First-principles data

SrLa2Te2F4 [I4/mmm], +2% uniaxial strain along [001] by PET-OMat-S (machine-learned potential) => E(ε) − E(0) 1.973 meV per atom, σ_uniaxial (tensile > 0) 1.454 GPa
Fe5Al3 [No. 229], (001) plane strained biaxially by +1% by PET-OMat-S (machine-learned potential) => E(ε) − E(0) 1.212 meV per atom, direction-averaged in-plane stress σip (positive for tension) 1.617 GPa
PF3 [No. 40], (100) plane strained biaxially by +0.75% by r²SCAN+D3(BJ) => E(ε) − E(0) -0.332 meV per atom, direction-averaged in-plane stress σip (positive for tension) 0.163 GPa
Au12Zn3Cu [Im-3m], +1.2% biaxial strain in the (001) plane by PET-OMAD-S (machine-learned potential) => E(ε) − E(0) 1.337 meV per atom, direction-averaged in-plane stress σip (positive for tension) 1.099 GPa
CdZn4Se3Te2 [No. 8], (001) plane strained biaxially by -0.8% by PBEsol => E(ε) − E(0) 0.815 meV per atom, direction-averaged in-plane stress σip (positive for tension) -0.644 GPa
In5Ga3Te8 [No. 6], (001) plane strained biaxially by +0.5% by LDA (remark: doubtful) => E(ε) − E(0) 0.372 meV per atom
chalcopyrite CuGaSe2, [110]–[001] shear strain: +2.4% by r2SCAN => E(ε) − E(0) 1.747 meV per atom, τ_shear 1.061 GPa
ilmenite-type ZnTiO3 [R-3], -0.5% uniaxial strain along [0001] by PET-OMat-S (machine-learned potential) => E(ε) − E(0) 0.141 meV per atom, σ_uniaxial (tensile > 0) -0.874 GPa
C10H10Br4N2Pt [No. 12], [001]–[010] shear strain: +4.5% by rVV10 => E(ε) − E(0) 0.023 meV per atom, τ_shear 0.022 GPa
Ir7Ni3 [C2/m], +2.25% biaxial strain in the (001) plane, other dimensions held by SevenNet-0 (machine-learned potential) => E(ε) − E(0) 26.36 meV per atom, direction-averaged in-plane stress σip (positive for tension) 13.01 GPa
Cu2CdSnTe4 [No. 121], (110) plane strained biaxially by -1.2% by PBEsol => E(ε) − E(0) 2.455 meV per atom, direction-averaged in-plane stress σip (positive for tension) -1.045 GPa
TiBrI2 [No. 40], +1% axial strain in the [010] direction by rVV10 (remark: doubtful) => E(ε) − E(0) 0.259 meV per atom, σ_uniaxial (tensile > 0) 0.238 GPa
Cs2UO4 [No. 65], +3% axial strain in the [100] direction by PBEsol+U => E(ε) − E(0) 1.324 meV per atom, σ_uniaxial (tensile > 0) 0.545 GPa
GaAl4N2P3 [No. 160], (10-10) plane strained biaxially by +0.8% by BEEF-vdW => E(ε) − E(0) 1.238 meV per atom, direction-averaged in-plane stress σip (positive for tension) 1.538 GPa
MgCd4S3Te2 [No. 160], +3% axial strain along [0001] at fixed cross-section by MACE-MPA-0+D3(BJ) (machine-learned potential) => E(ε) − E(0) 6.058 meV per atom, σ_uniaxial (tensile > 0) 2.233 GPa
Mg2SnO4 [No. 12], -0.75% axial strain in the [100] direction by r2SCAN => E(ε) − E(0) 0.424 meV per atom, σ_uniaxial (tensile > 0) -1.361 GPa
Zn4TeSSe2 [No. 8], +1.2% axial strain in the [010] direction by r2SCAN => E(ε) − E(0) 0.790 meV per atom, σ_uniaxial (tensile > 0) 0.944 GPa
CS2 [Pa-3], -0.8% biaxial strain in the (001) plane by SevenNet-l3i5+D3(BJ) (machine-learned potential) => E(ε) − E(0) 0.021 meV per atom, direction-averaged in-plane stress σip (positive for tension) -0.006 GPa
Ti3Si5Ge [No. 5], -1.5% axial strain in the [100] direction by CHGNet 0.3.0 (machine-learned potential) => E(ε) − E(0) 0.687 meV per atom, σ_uniaxial (tensile > 0) -0.969 GPa
A15 Zr3Au, (111) plane strained biaxially by +1.5% by r2SCAN (remark: doubtful) => E(ε) − E(0) 4.265 meV per atom
Ir7RhNi2 [P3m1], -1.5% uniaxial strain along [0001] by PBEsol => E(ε) − E(0) 3.791 meV per atom, σ_uniaxial (tensile > 0) -6.517 GPa
MgTiFe4 [No. 216], -0.5% axial strain in the [111] direction by PBEsol (remark: doubtful) => E(ε) − E(0) 0.299 meV per atom, σ_uniaxial (tensile > 0) -1.301 GPa
In3Al2Sb2As3 [Imm2], +1% biaxial strain in the (010) plane by PBEsol => E(ε) − E(0) 1.837 meV per atom, direction-averaged in-plane stress σip (positive for tension) 1.039 GPa
LiHTe [No. 26], (100) plane strained biaxially by +1.5% by MACE-MPA-0 (machine-learned potential) => E(ε) − E(0) 0.615 meV per atom, direction-averaged in-plane stress σip (positive for tension) 0.264 GPa